We ran r2SCAN meta-GGA on YCuW2O8 (space group P2/c) and found that its magnetization M is 0.00 Bohr magnetons per atom.

We ran HSE06 with spin-orbit coupling where it matters, at 300 K on ilmenite-type CaSnO3 and found that its density of states effective mass for electrons mde with the HSE06 hybrid functional is 0.38 m0.

When NbPt2 (space group Immm) is calculated with r²SCAN, with independent particles, the imaginary refractive index k of the film at 365 nm is 3.52 and the optical constant n of the film at a wavelength of 365 nm is 3.51.

We ran r2SCAN meta-GGA on Ti3In2 (space group R-3m) and found that its root-mean-square band velocity at EF is 2.32 10⁵ m/s, its plasma frequency along the a axis is 1.85 eV, its unscreened plasma frequency along b is 1.85 eV and its plasma frequency ωp along c is 1.95 eV.

We ran r2SCAN meta-GGA on Y4CN (space group Imma) and found that its E_form is -0.82 eV per atom.

We ran DFT (PBEsol) on Rh2Pd3 (space group R-3m) and found that its bulk modulus B is 236 GPa.

We ran r²SCAN+rVV10 on KLaNb2O7 (space group Amm2) and found that its bulk modulus B is 82 GPa.

When Cu2InAlS4 (space group I-4) is calculated with r²SCAN's bands fitted to HSE06's (with spin-orbit coupling), the SOC-included HSE06 gap of the input bands is 2.06 eV.

When Sc2Mn3Al (space group C2) is calculated with r2SCAN meta-GGA, the volume is 17.6 Å3/atom.

When FeSiB (space group C2/m) is calculated with r²SCAN, from the optical spectrum, the intraband plasma energy ħω_p is 1.69 eV.

We ran r2SCAN meta-GGA on the (100) facet of Nd2Rh3Al9 (space group Cmcm) and found that its specific surface energy is 1.58 J/m^2.

When Ba5CdZn2 (space group I4/mcm) is calculated with r²SCAN+rVV10 (remark: the magnetic order is undecided), the maximum on-site magnetic moment is 0.28 μ_B, the volume magnetization μ0M is 0.02 T and the magnitude of the spin polarisation of the Fermi-level density of states is 19 %.

We ran Boltzmann equation in r²SCAN, with Sb's mass set to 31 on LiBaSb (space group P63/mmc) (temperature: 300, mass of: Sb, mass: 31.0) and found that its r2SCAN Boltzmann-transport lattice thermal conductivity κ_lat at 300 K, averaged over x, y and z, with the mass of one element artificially changed is 3.74 W m⁻¹ K⁻¹, its lattice thermal conductivity along the most conductive direction at 300 K (BTE, r2SCAN, atomic mass of one element changed) is 4.07 W m⁻¹ K⁻¹, its lowest directional κL at 300 K (r2SCAN, phonon BTE, mass of one element altered) is 3.07 W m⁻¹ K⁻¹, its lattice thermal conductivity anisotropy κ_max/κ_min at 300 K with one element's mass changed (BTE, r2SCAN) is 1.32, its direction-averaged κL at 300 K without isotope scattering (r2SCAN phonon BTE, modified atomic mass for one element) is 3.80 W m⁻¹ K⁻¹ and its average frequency-normalised phonon broadening at 300 K from Boltzmann transport in r2SCAN with a modified mass for one element is 2.27 %.

When ZrGe2 (space group Cmcm) is calculated with r2SCAN meta-GGA, the minimum over directions of the phonon-limited resistivity ρ at 300 K (r2SCAN, with SOC correction if any) is 19.96 μΩ·cm.

We ran r²SCAN+rVV10 on the (011) surface of Ba2GeP2 (space group P21/c) and found that its specific surface energy is 0.70 J/m^2.

We ran r2SCAN meta-GGA on CaSc2O4 (space group Cmcm) and found that its a-axis lattice thermal conductivity at 300 K (r2SCAN, phonon BTE) is 13.78 W m⁻¹ K⁻¹, its lattice contribution to the thermal conductivity along b at 300 K (Boltzmann transport, r2SCAN meta-GGA) is 10.18 W m⁻¹ K⁻¹, its lattice thermal conductivity κL in the c direction at 300 K from the phonon BTE with the r2SCAN functional is 8.48 W m⁻¹ K⁻¹, its r2SCAN BTE mean free path Λ50 at 50% thermal conductivity accumulation at 300 K is 25.0 nm, its mean κ_lat at 300 K with no phonon–isotope scattering (r2SCAN phonon BTE) is 10.87 W m⁻¹ K⁻¹ and its four-phonon (4ph) share of scattering among the phonons responsible for heat transport at 300 K from the Peierls–Boltzmann equation in r2SCAN is 9.2 %.

When Y4Al2O (space group I4/mmm) is calculated with r2SCAN meta-GGA, the magnetization M is 0.00 Bohr magnetons per atom.

We ran DD-r²SCANH with spin-orbit coupling on Mg6SeS5 (space group C2/m) and found that its calculated band-gap energy is 4.31 eV.

When TlNdTe4 (space group P4/nbm) is calculated with r²SCAN+rVV10, the E_form is -0.86 eV per atom.

We ran r²SCAN, with independent particles on YNiZn (space group P-62m) and found that its imaginary refractive index k of the film at 248 nm is 2.03 and its optical constant n of the film at a wavelength of 248 nm is 1.37.

We ran r2SCAN meta-GGA on Sc2BiS (space group R-3m) and found that its volume is 21.9 Å3/atom.

When Ba3DyRuIrO9 (space group P63mc) is calculated with r2SCAN meta-GGA, the volume is 14.5 Å3/atom.

We ran HSE06 hybrid DFT on Hf2ZrGeO8 (space group I-42m) and found that its maximum phonon frequency ω_max at Γ (HSE06, no NAC) is 779 cm⁻¹, its HSE06 integrated intensity of the strongest infrared band is 3615 km/mol per formula unit, its total IR intensity per unit volume (HSE06) is 89.63 km/mol per Å³, its HSE06 intensity of the strongest IR band as a share of the total IR intensity is 31 % and its frequency ω of the mode with the highest IR intensity at the HSE06 level is 569 cm⁻¹.

We ran Boltzmann equation in r²SCAN+U on double perovskite Ho2NiMnO6 and found that its proportion of κ_lat due to intermode phonon tunnelling at 300 K (Boltzmann transport, r²SCAN+U) is 5.12 % and its mean relative phonon linewidth at 300 K (BTE, r2SCAN+U) is 1.67 %.